Simulation summary

1. La2YMg6 (#191): r²SCAN ρλ along the worst axis 26.1 ×10⁻¹⁶ Ω m²
2. Cu4GaSn (#63): r²SCAN ρλ along the worst axis 15.8 ×10⁻¹⁶ Ω m²
3. Sc2IrIn8 (#123): r²SCAN ρλ along the worst axis 24.9 ×10⁻¹⁶ Ω m²
4. Rh3Pt (#12): r²SCAN ρλ along the worst axis 4.64 ×10⁻¹⁶ Ω m²
5. La3Pd5Si (#74): r²SCAN ρλ along the worst axis 35.2 ×10⁻¹⁶ Ω m²
6. Ca2Ga3Sn (#8): r²SCAN ρλ along the worst axis 26.2 ×10⁻¹⁶ Ω m²
7. Lu4CoB13 (#128): r²SCAN ρλ along the worst axis 29.0 ×10⁻¹⁶ Ω m²
8. Ti2TaAuC (#123): r²SCAN ρλ along the worst axis 19.5 ×10⁻¹⁶ Ω m², current spin polarization -9 %
9. manganese(II) chromate (#13): r²SCAN+U ρλ along the worst axis 479 ×10⁻¹⁶ Ω m², current spin polarization 100 %
10. Rh2FeSi (#123): r²SCAN ρλ along the worst axis 11.4 ×10⁻¹⁶ Ω m², current spin polarization 23 %
11. Ba3MgZn (#63): r²SCAN ρλ along the worst axis 51.9 ×10⁻¹⁶ Ω m²
12. Mg2Cu9In (#166): r²SCAN ρλ along the worst axis 9.68 ×10⁻¹⁶ Ω m²
13. BaAlSi (P63/mmc): r²SCAN ρλ along the worst axis 49.8 ×10⁻¹⁶ Ω m²
14. La2FeCuN (P4/mmm): r²SCAN ρλ along the worst axis 20.9 ×10⁻¹⁶ Ω m²
15. Ni6Pt5 (#1): r²SCAN ρλ along the worst axis 14.6 ×10⁻¹⁶ Ω m², current spin polarization 58 %
16. La2In8Al (P4/mmm): r²SCAN ρλ along the worst axis 16.9 ×10⁻¹⁶ Ω m²
17. Mg4PdZn3 (#123): r²SCAN ρλ along the worst axis 12.6 ×10⁻¹⁶ Ω m²
18. LaY5Ag6 (#65): r²SCAN ρλ along the worst axis 17.6 ×10⁻¹⁶ Ω m²
19. HfAuZn (P63/mmc): r²SCAN ρλ along the worst axis 19.9 ×10⁻¹⁶ Ω m²
20. Fe2IrPd2Pt2 (#12): r²SCAN ρλ along the worst axis 15.9 ×10⁻¹⁶ Ω m², current spin polarization 39 %
21. ScPtP (#187): r²SCAN ρλ along the worst axis 17.9 ×10⁻¹⁶ Ω m²
22. PtGeSi (#14): r²SCAN ρλ along the worst axis 20.6 ×10⁻¹⁶ Ω m²
23. RhAuSb6 (#12): r²SCAN+rVV10 ρλ along the worst axis 28.1 ×10⁻¹⁶ Ω m²
24. Na3Ce2ThS6 (#12): r²SCAN ρλ along the worst axis 169 ×10⁻¹⁶ Ω m²